Simulation summary

At the DD-RSH-CAM level, a substitutional Ru impurity at the Al site (Ru_Al) in Al8SbAs7 (F-43m, #216) (ordered alloy, 16e Wyckoff site, mixed As3Sb1 coordination shell, average bond length 2.49 Å) shows a nearest-neighbour distance dNN of Ru (neighbour: As), charge +1 of 2.37 Å, a distance of the Ru atom from the lattice site, charge +1 of 0.05 Å, a nearest-neighbour distance dNN of Ru (neighbour: As), charge 0 of 2.39 Å, a distance of the Ru atom from the lattice site, charge 0 of 0.11 Å, a nearest-neighbour distance dNN of Ru (neighbour: As), charge -1 of 2.44 Å and a distance of the Ru atom from the lattice site, charge -1 of 0.14 Å.